* gaseous Ni(CO)2(py), name: dicarbonyl(pyridine)nickel: binary-encounter-Bethe (BEB) theory on Hartree-Fock orbitals with an ωB97M-V threshold (remark: not checked against measurements; its ionization threshold is unsure; Hartree-Fock's electronic state may differ from DFT's) maximum total electron-impact ionization cross section 19.5 Å², peak position of the electron-impact ionization cross section 94 eV
* gaseous GeMe(NH2)2, name: diamido(methyl)germanium: binary-encounter-Bethe (BEB) theory on Hartree-Fock orbitals with an ωB97M-V threshold (remark: not checked against measurements) maximum total electron-impact ionization cross section 11.6 Å², peak position of the electron-impact ionization cross section 72 eV
* gaseous SiH(NH2), name: amidohydridosilicon: binary-encounter-Bethe (BEB) theory on Hartree-Fock orbitals with an ωB97M-V threshold (remark: not checked against measurements) maximum total electron-impact ionization cross section 6.64 Å², peak position of the electron-impact ionization cross section 62 eV
* gaseous InMe(OMe), name: methoxo(methyl)indium: binary-encounter-Bethe (BEB) theory on Hartree-Fock orbitals with an ωB97M-V threshold (remark: not checked against measurements) maximum total electron-impact ionization cross section 11.6 Å², peak position of the electron-impact ionization cross section 79 eV
* gaseous SnHBr, name: bromohydridotin: binary-encounter-Bethe (BEB) theory on Hartree-Fock orbitals with an ωB97M-V threshold (remark: not checked against measurements) maximum total electron-impact ionization cross section 9.13 Å², peak position of the electron-impact ionization cross section 54 eV
* gaseous SiH(vinyl), name: hydrido(vinyl)silicon: binary-encounter-Bethe (BEB) theory on Hartree-Fock orbitals with an ωB97M-V threshold (remark: not checked against measurements) maximum total electron-impact ionization cross section 9.10 Å², peak position of the electron-impact ionization cross section 62 eV
* gaseous MoO2(NEt2), name: (diethylamido)dioxomolybdenum: binary-encounter-Bethe (BEB) theory on Hartree-Fock orbitals with an ωB97M-V threshold (remark: not checked against measurements; Hartree-Fock's electronic state may differ from DFT's) maximum total electron-impact ionization cross section 18.3 Å², peak position of the electron-impact ionization cross section 84 eV
* gaseous InCl(OEt), name: chloro(ethoxo)indium: binary-encounter-Bethe (BEB) theory on Hartree-Fock orbitals with an ωB97M-V threshold (remark: not checked against measurements) maximum total electron-impact ionization cross section 13.6 Å², peak position of the electron-impact ionization cross section 78 eV
* gaseous FeBr(CO)3, name: bromotricarbonyliron: binary-encounter-Bethe (BEB) theory on Hartree-Fock orbitals with an ωB97M-V threshold (remark: not checked against measurements; Hartree-Fock's electronic state may differ from DFT's; a ground state's spin is unsure) maximum total electron-impact ionization cross section 13.7 Å², peak position of the electron-impact ionization cross section 88 eV
* gaseous RhCp(CO)(CNMe), name: carbonyl(cyclopentadienyl)(methyl isocyanide)rhodium: binary-encounter-Bethe (BEB) theory on Hartree-Fock orbitals with an ωB97M-V threshold (remark: not checked against measurements; Hartree-Fock's electronic state may differ from DFT's) maximum total electron-impact ionization cross section 25.1 Å², peak position of the electron-impact ionization cross section 79 eV
* gaseous ZrF(OH)3, name: fluorotrihydroxozirconium: binary-encounter-Bethe (BEB) theory on Hartree-Fock orbitals with an ωB97M-V threshold (remark: not checked against measurements; Hartree-Fock's electronic state may differ from DFT's) maximum total electron-impact ionization cross section 9.79 Å², peak position of the electron-impact ionization cross section 100 eV
* gaseous MoCpH(CO)3, name: tricarbonyl(cyclopentadienyl)hydridomolybdenum: binary-encounter-Bethe (BEB) theory on Hartree-Fock orbitals with an ωB97M-V threshold (remark: not checked against measurements; Hartree-Fock's electronic state may differ from DFT's) maximum total electron-impact ionization cross section 23.0 Å², peak position of the electron-impact ionization cross section 82 eV
* gaseous Si(NMe2)(OMe)3, name: (dimethylamino)trimethoxysilane: binary-encounter-Bethe (BEB) theory on Hartree-Fock orbitals with an ωB97M-V threshold (remark: not checked against measurements) maximum total electron-impact ionization cross section 22.5 Å², peak position of the electron-impact ionization cross section 83 eV
* gaseous n-C4H10, name: butane: binary-encounter-Bethe (BEB) theory on Hartree-Fock orbitals with an ωB97M-V threshold maximum total electron-impact ionization cross section 11.3 Å²
* gaseous NiHI, name: hydridoiodonickel: binary-encounter-Bethe (BEB) theory on Hartree-Fock orbitals with an ωB97M-V threshold (remark: not checked against measurements; Hartree-Fock's electronic state may differ from DFT's) maximum total electron-impact ionization cross section 9.08 Å², peak position of the electron-impact ionization cross section 57 eV
* gaseous WEtF5, name: ethylpentafluorotungsten: binary-encounter-Bethe (BEB) theory on Hartree-Fock orbitals with an ωB97M-V threshold (remark: not checked against measurements; Hartree-Fock's electronic state may differ from DFT's) maximum total electron-impact ionization cross section 12.7 Å², peak position of the electron-impact ionization cross section 107 eV
* gaseous PH2(SMe), name: (methanethiolato)phosphine: binary-encounter-Bethe (BEB) theory on Hartree-Fock orbitals with an ωB97M-V threshold (remark: not checked against measurements) maximum total electron-impact ionization cross section 11.0 Å², peak position of the electron-impact ionization cross section 64 eV
* gaseous Ir(iPr-amd)(CO)2, name: dicarbonyl(N,N'-diisopropylacetamidinato)iridium: binary-encounter-Bethe (BEB) theory on Hartree-Fock orbitals with an ωB97M-V threshold (remark: not checked against measurements; Hartree-Fock's electronic state may differ from DFT's) maximum total electron-impact ionization cross section 34.3 Å², peak position of the electron-impact ionization cross section 80 eV
* gaseous SbEtCl2, name: dichloro(ethyl)antimony: binary-encounter-Bethe (BEB) theory on Hartree-Fock orbitals with an ωB97M-V threshold (remark: not checked against measurements) maximum total electron-impact ionization cross section 15.7 Å², peak position of the electron-impact ionization cross section 68 eV
* gaseous PhCN, name: benzonitrile: binary-encounter-Bethe (BEB) theory on Hartree-Fock orbitals with an ωB97M-V threshold maximum total electron-impact ionization cross section 14.4 Å²
* gaseous Ge(dmamp)2, name: bis(1-dimethylamino-2-methyl-2-propoxo)germanium: binary-encounter-Bethe (BEB) theory on Hartree-Fock orbitals with an ωB97M-V threshold (remark: not checked against measurements) maximum total electron-impact ionization cross section 41.6 Å², peak position of the electron-impact ionization cross section 78 eV
* gaseous GaCl(OH), name: chloro(hydroxo)gallium: binary-encounter-Bethe (BEB) theory on Hartree-Fock orbitals with an ωB97M-V threshold (remark: not checked against measurements) maximum total electron-impact ionization cross section 7.66 Å², peak position of the electron-impact ionization cross section 78 eV
* gaseous Ge(allyl)Cl3, name: (allyl)trichlorogermane: binary-encounter-Bethe (BEB) theory on Hartree-Fock orbitals with an ωB97M-V threshold (remark: not checked against measurements) maximum total electron-impact ionization cross section 18.5 Å², peak position of the electron-impact ionization cross section 72 eV
* gaseous YCp2, name: bis(cyclopentadienyl)yttrium: binary-encounter-Bethe (BEB) theory on Hartree-Fock orbitals with an ωB97M-V threshold (remark: not checked against measurements; Hartree-Fock's electronic state may differ from DFT's) maximum total electron-impact ionization cross section 26.7 Å², peak position of the electron-impact ionization cross section 68 eV
* gaseous MoHCl3, name: trichlorohydridomolybdenum: binary-encounter-Bethe (BEB) theory on Hartree-Fock orbitals with an ωB97M-V threshold (remark: not checked against measurements; Hartree-Fock's electronic state may differ from DFT's) maximum total electron-impact ionization cross section 13.6 Å², peak position of the electron-impact ionization cross section 73 eV
* gaseous HSO2, name: hydridodioxosulfur: binary-encounter-Bethe (BEB) theory on Hartree-Fock orbitals with an ωB97M-V threshold (remark: not checked against measurements) maximum total electron-impact ionization cross section 5.47 Å², peak position of the electron-impact ionization cross section 94 eV
* gaseous ZrCpH3, name: (cyclopentadienyl)trihydridozirconium: binary-encounter-Bethe (BEB) theory on Hartree-Fock orbitals with an ωB97M-V threshold (remark: not checked against measurements; Hartree-Fock's electronic state may differ from DFT's) maximum total electron-impact ionization cross section 16.1 Å², peak position of the electron-impact ionization cross section 70 eV
* gaseous MoCl(PMe3), name: chloro(trimethylphosphine)molybdenum: binary-encounter-Bethe (BEB) theory on Hartree-Fock orbitals with an ωB97M-V threshold (remark: not checked against measurements; Hartree-Fock's electronic state may differ from DFT's) maximum total electron-impact ionization cross section 21.0 Å², peak position of the electron-impact ionization cross section 68 eV
* gaseous Ca(OH), name: hydroxocalcium: binary-encounter-Bethe (BEB) theory on Hartree-Fock orbitals with an ωB97M-V threshold (remark: not checked against measurements) maximum total electron-impact ionization cross section 6.70 Å², peak position of the electron-impact ionization cross section 42 eV
* gaseous SnH3(CF3), name: trihydrido(trifluoromethyl)tin: binary-encounter-Bethe (BEB) theory on Hartree-Fock orbitals with an ωB97M-V threshold (remark: not checked against measurements) maximum total electron-impact ionization cross section 8.60 Å², peak position of the electron-impact ionization cross section 90 eV
* gaseous YBr2(NH2), name: amidodibromoyttrium: binary-encounter-Bethe (BEB) theory on Hartree-Fock orbitals with an ωB97M-V threshold (remark: not checked against measurements; Hartree-Fock's electronic state may differ from DFT's) maximum total electron-impact ionization cross section 14.7 Å², peak position of the electron-impact ionization cross section 65 eV
* gaseous As(SiMe3)Cl2, name: dichloro(trimethylsilyl)arsine: binary-encounter-Bethe (BEB) theory on Hartree-Fock orbitals with an ωB97M-V threshold (remark: not checked against measurements) maximum total electron-impact ionization cross section 21.5 Å², peak position of the electron-impact ionization cross section 68 eV